Simulation summary

Q: What does DD-PBE0 on HSE06 geometries give for a substitutional Li impurity (Li(C)) in cubic diamond (carbon) (charge 0, spin 3/2, about C3v symmetry, nucleus: C with 4 C at 1.53 to 1.55 Å, 4.52 Å from the atom with the most spin, mean of 6 alike)?
A: The isotropic ¹³C hyperfine coupling a is 8.59 MHz, the axial ¹³C hyperfine coupling b (A∥ = a + 2b) is 1.73 MHz and the net spin on the atom (in its Voronoi cell) is 0.036 electrons.

Q: What does DD-PBE0 on HSE06 geometries give for a Si-on-C antisite defect complexed with a C-on-Si antisite defect (Si(C)–C(Si)) in 4H-silicon carbide (4H polytype, charge +1, spin 1/2, on the hexagonal site of C and the quasi-cubic site of Si, about Cs symmetry, nucleus: C with 3 C at 1.64 to 1.65 Å and 1 Si at 1.84 Å, part of the defect, 1.84 Å from the atom with the most spin)?
A: The isotropic ¹³C hyperfine coupling a is -4.82 MHz, the axial ¹³C hyperfine coupling b (A∥ = a + 2b) is 0.77 MHz and the net spin on the atom (in its Voronoi cell) is 0.001 electrons.